DFT results

1. amorphous La0.8Zr0.2O1.6 on 4H-SiC: r²SCAN (remark: a learned potential made the glass) insulator mass density ρ 6.028 g/cm³, ε∞ of the gate dielectric 4.279
2. Pnma SrZnO₂(100)/C2/c LuNbO₄(010) junction: r2SCAN+rVV10 interfacial work of separation 1.14 J/m², minimum interfacial distance 2.09 angstrom, interface dipole -2.32 eV
3. Fm3̄m LaN(100) on top of I4/mmm Ba₄Sb₂O(001): r2SCAN+rVV10 with HSE06 band edges hole barrier from LaN into Ba₄Sb₂O -0.58 eV, electron barrier from Ba₄Sb₂O into LaN -0.90 eV
4. R3̄ Mo₃Te₄(101̄1)/C2/m Ni₃Sn₄(100) junction: r2SCAN+rVV10 minimum interfacial distance 2.46 angstrom, contact potential difference Φ(Mo₃Te₄) − Φ(Ni₃Sn₄) 0.79 eV
5. P3₁21 GaPO₄(0001) on top of R3̄m KPrTe₂(0001): r2SCAN+rVV10 with HSE06 band edges (remark: 4f levels left out) hole barrier from GaPO₄ into KPrTe₂ -2.10 eV, electron barrier from KPrTe₂ into GaPO₄ 3.01 eV
6. Pm3̄m SrTiO₃(100) on top of Fd3̄m Ge(100): r2SCAN+rVV10 with dielectric-dependent hybrid r2SCAN band edges (remark: this method missed its lab check) hole barrier from SrTiO₃ into Ge -3.31 eV, electron barrier from Ge into SrTiO₃ -0.21 eV
7. Ag(001) on CuAlO2(01−12) (delafossite structure): r2SCAN+rVV10 with HSE06 band edges Schottky barrier height for electrons 1.38 eV
8. Al₀.₆₂₅Ga₀.₃₇₅As₀.₆₂₅Sb₀.₃₇₅/InP interface, coherently strained to (001)-oriented InP: HSE06 + SOC electron barrier from Al₀.₆₂₅Ga₀.₃₇₅As₀.₆₂₅Sb₀.₃₇₅ into InP -0.645 eV, hole barrier from Al₀.₆₂₅Ga₀.₃₇₅As₀.₆₂₅Sb₀.₃₇₅ into InP 0.489 eV, calculated Eg(Al₀.₆₂₅Ga₀.₃₇₅As₀.₆₂₅Sb₀.₃₇₅) 1.539 eV, calculated Eg(InP) 1.384 eV
9. C in place of Si at the interface of C54-TiSi2(111) on Si(001), 1.12×10¹⁴ per cm²: r²SCAN (remark: another sort of site lies lower; a lone dopant may differ; an idealized interface; this method failed its lab check) energy on the substitutional site in the interior of Si relative to the main interface site 1.28 eV, ΔE (substituting for Si in Si atomic layer 7, with respect to the main interfacial site) 1.18 eV, ΔE (substituting for Si in Si atomic layer 3, relative to the main interface site) 0.94 eV, solute energy relative to the main interface site (Si site, second atomic layer on the Si side) 0.45 eV, energy with respect to the main interfacial site when replacing Si in the first atomic layer of silicon 0.00 eV, energy of the interstitial configuration at the interface, measured from the primary interface site 0.14 eV
10. Pt in the Ru matrix (T = 900 K): r²SCAN Gibbs free energy of grain boundary segregation -0.364 eV, strongest segregation energy -0.496 eV, lattice volume expansion per solute atom 1.634 Å^3
11. Ru(0001) coating on Ti-terminated Ti₂SC(0001) (211 MAX structure): r2SCAN+rVV10 interfacial work of separation 5.29 J/m², interfacial work of adhesion (bounded above by 2γ of the metal) 5.29 J/m², contact angle 51 deg, interfacial distance 2.28 angstrom
12. I4/mmm K2MgH4(001) on F-43m ScNiSb(100): r2SCAN+rVV10 interfacial work of separation 0.84 J/m², minimum interfacial distance 1.60 angstrom, interface dipole -2.98 eV
13. I4/mmm TiAl3(112) on F-43m AlP(110): r2SCAN+rVV10 (remark: this method failed a lab check: work of separation) interfacial work of separation 1.67 J/m²
14. Im-3m Mo(110) on P63mc KSnAs(10-10): r2SCAN+rVV10 with HSE06 band edges (remark: this method failed a lab check: a barrier's change between two metals on one substrate) Schottky barrier height for electrons 0.71 eV, Schottky barrier height for holes 0.15 eV
15. P4̄2₁m BaTe₃(001) on top of F4̄3m ZnS(100): r2SCAN+rVV10 with HSE06 band edges hole barrier from BaTe₃ into ZnS 0.74 eV, electron barrier from ZnS into BaTe₃ -1.28 eV
16. Fm-3m Ir(111) on Cmc21 Zn2PN3(100): r2SCAN+rVV10 (remark: this method failed a lab check: work of separation) interfacial work of separation 2.32 J/m²
17. Cmcm VB(010) on Fd-3m ZnGa2O4(100): r2SCAN+rVV10 minimum interfacial distance 1.71 angstrom, interface dipole -2.30 eV
18. Fm-3m Mg2Si(110) on F-43m ZnTe(110): r2SCAN+rVV10 interfacial work of separation 1.31 J/m², minimum interfacial distance 2.42 angstrom, interface dipole -0.44 eV
19. Sc on AlP(001): r²SCAN γ_int -1.68 J/m²
20. Ta₃Sn on AlN(0001̄): r2SCAN with HSE06 band edges (remark: this method failed its lab check) Schottky barrier height for electrons 2.67 eV, Schottky barrier height for holes 2.94 eV
21. Fm3̄m NdSb(100)/P2₁/c Ba₃P₁₄(010) junction: r2SCAN+rVV10 minimum interfacial distance 2.81 angstrom, interface dipole -0.17 eV
22. Ba₃Zr deposited on a-HfO₂: r²SCAN (remark: a learned potential made the glass; this method failed a lab check: effective work function on HfO₂) effective work function (EWF) 3.256 eV
23. Au(111) coating on Sr-terminated SrHfO₃(010) (orthorhombic perovskite structure): r2SCAN+rVV10 interfacial distance 2.76 angstrom
24. P4̄m2 CdZnTe₂(001) [zincblende (100)]/P4/nmm ThOSe(001) junction: r2SCAN+rVV10 interfacial work of separation 0.26 J/m², minimum interfacial distance 2.68 angstrom, interface dipole 0.32 eV